Task: estimate the MACE-MPA-0+D3(BJ) (machine-learned potential) result for Ga2GeS (I-42d).
Answer: Hill-averaged shear modulus GH 23.62 GPa, Young's modulus (Voigt–Reuss–Hill average) 63.17 GPa, single-crystal elastic constant C11 95.76 GPa, single-crystal elastic constant C12 56.15 GPa, single-crystal elastic constant C13 52.70 GPa and single-crystal elastic constant C33 74.50 GPa

Q: What does GGA-PBEsol give for a neutral vacant Ca site (next to 12 Ca) in Ca3La5 (P4/mmm) (cell size N_atoms = 32)?
A: The N(E) within ~0.4 eV of EF is 1.517 states/eV per atom.

Q: What does GGA-PBEsol give for Y2ScIrGa3Sn2 (Amm2)?
A: The E_f is -0.74 eV atom⁻¹.

Q: What does r2SCAN meta-GGA give for Sc substituting for Ti in Ti3Al (P63/mmc) (1 in 18)?
A: The calculated energy of the lowest unoccupied state relative to the highest occupied state is 0.000 eV.

Task: estimate the HSE06 hybrid DFT result for a neutral Ga antisite on the S site (site 1 of 2) in Y4GaAsS2 (P2/m) (cell size N_atoms = 32).
Answer: N(E) within ~0.4 eV of EF 0.316 states/eV per atom

Task: estimate the HSE06 hybrid DFT result for Pd2B (110) (Pnnm) (6.9 Å slab).
Answer: N(E) within ~0.2 eV of EF 0.255 states/eV per atom

Task: estimate the r2SCAN+SOC result for Y5Ge3 (P63/mcm).
Answer: N(E) within ~0.4 eV of EF 0.529 states/eV per atom

Q: What does optB88-vdW give for a neutral Pd interstitial in PdIn2 (I4/mcm) (indium-rich, 24 atoms/cell) (remark: doubtful: it includes the strain energy of another functional's geometry)?
A: The formation energy is 1.98 eV.

Task: estimate the r2SCAN+D3(BJ) result for SnPtTa4Te12 (P-1).
Answer: calculated bandgap energy 0.00 eV

Q: What does HSE06 hybrid DFT give for the (010) surface of Sr2Ir2CuSi3 (Amm2) (4.2 Å film)?
A: The N(E) within ~0.2 eV of EF is 0.274 states/eV per atom.

Task: estimate the r2SCAN meta-GGA result for Pt4In (Imma).
Answer: N(E) within ~0.2 eV of EF 0.608 states/eV per atom

Task: estimate the r2SCAN meta-GGA result for Ag7Cu2 (R-3).
Answer: unit cell dimension a 4.925 Å and cell parameter along the c axis 20.66 Å